Simulation summary

optB88-vdW gives K2S2O5 (P21/m) (-2.25% biaxial strain in the (001) plane) a calculated direct band gap of 3.612 eV.
r²SCAN gives intermetallic HfIrCoAl (F-43m) an E_form of -0.87 eV atom⁻¹.
GGA-PBEsol gives Sc3Zn4Si2 (scandium zinc silicide) (P-62m) an atomic volume of 16.0 Å³ per atom.
GGA-PBEsol gives Mg3ZnSi2O8 (P-3m1) a compression modulus of 126 GPa.
MACE-MPA-0 (machine-learned potential) gives intermetallic Y2Ir2Cu (Immm) (uniaxial ε_[010] = -4.5%, ε⊥ = 0) an E(ε) − E(0) of 24.09 meV atom⁻¹ and a σ_uniaxial (tensile > 0) of -9.476 GPa.
PBEsol+D3 predicts that Cd2SnO4 (Pbam) (remark: without LO-TO splitting) has an ω_max(Γ) of 587 1/cm.
r²SCAN predicts that Mg2Cd3SSe4 (Imm2) has a lowest zone-center optical phonon frequency (negative if imaginary) of 36.16 1/cm, an average high-frequency dielectric constant of 5.241 and an orientationally averaged refractive index in the long-wavelength limit of 2.289.
GGA-PBEsol predicts that Cu3VS3Se (R3m) (uniaxial ε_[11-20] = +1.5%, ε⊥ = 0) has a low-frequency dielectric constant of 8.2.